Calculated properties

When cubic Ir3Sn7 (space group Im-3m, #229) is calculated with r2SCAN, the λ at the reflectance dip is 690 nm and the reflectivity at the dip wavelength is 48 %. When monoclinic Au2RuCl6 (space group C2/c, #15) is calculated with r2SCAN+rVV10, the mean Bader effective charge Q_B of Au is 0.38 e, the mean Bader effective charge Q_B of Ru is 1.34 e and the mean Bader effective charge Q_B of Cl is -0.35 e. We ran r2SCAN on orthorhombic CoPdGe2 (space group Pmc2_1, #26) and found that its K_0 is 138 GPa. When tetragonal AgBCl4 (space group P-42c, #112) is calculated with r2SCAN+rVV10, the B–Cl nearest-neighbor distance is 1.86 Å and the Ag–Cl nearest-neighbor distance is 2.54 Å. We ran r2SCAN on tetragonal Rb3SeF7 (space group P4/mbm, #127) and found that its mean Bader effective charge Q_B of Rb is 0.92 e, its mean Bader effective charge Q_B of Se is 2.32 e and its mean Bader effective charge Q_B of F is -0.72 e. We ran r2SCAN with spin–orbit coupling on Sn3(P2O7)2 (space group P-1) and found that its r2SCAN band gap with spin-orbit coupling is 3.79 eV. We ran r2SCAN on monoclinic ordered Ba0.5Ca0.5CO3 (space group C2/c, #15) and found that its EFG tensor eigenvalue V_zz for Ba is 1.24 ×10²¹ V/m², its asymmetry parameter of the electric field gradient at Ba is 0.91, its absolute value of the nuclear quadrupole coupling constant of barium is 7.05 MHz, its max. NQR freq. (Ba) is 3.98 MHz, its EFG tensor eigenvalue V_zz for Ca is -2.13 ×10²¹ V/m² and its asymmetry parameter of the electric field gradient at Ca is 0.29. When rhombohedral LaCu2Si (space group R-3m, #166) is calculated with r2SCAN, the electronic DOS at the Fermi energy is 0.63 per eV per atom. We ran r2SCAN on W3Al (space group Pm-3n) and found that its N_5d(E_F) of W in states/(eV·W atom) is 0.44 and its N_3p(E_F) of Al in states/(eV·Al atom) is 0.13. We ran r2SCAN+rVV10 on monoclinic Rb4YI7 (space group C2/m, #12) and found that its V/N is 51.1 Å³/atom. We ran r2SCAN+rVV10 on triclinic C14H22O8P2S2 (space group P-1, #2) and found that its shear modulus of elasticity is 5.7 GPa, its E is 15.1 GPa, its negative ratio of transverse to axial strain is 0.32, its density is 1.62 g cm⁻³, its bulk modulus B is 12.9 GPa and its universal elastic anisotropy index is 2.4. When tetragonal Ba2Au4Sn3Bi (space group P-4m2, #115) is calculated with r2SCAN, the interband imaginary permittivity ε″ at 0.5 eV is 75, the interband imaginary permittivity ε″ at 0.75 eV is 43, the interband imaginary permittivity ε″ at 1 eV is 27, the interband imaginary permittivity ε″ at 1.25 eV is 18, the interband imaginary permittivity ε″ at 1.5 eV is 17 and the interband imaginary permittivity ε″ at 2 eV is 13.